MACE-MPA-0 (machine-learned potential) predicts that Ge2 Si2 Ta1 Ti1 (F222, no. 22) (-0.8% isotropic strain within the (001) plane) has a mean atomic volume of 15.1 A^3/atom.